Calculated properties

According to DFT-PBEsol, monoclinic SeTeZn2 [P2, #3] has a CBM effective mass of 0.06 m₀.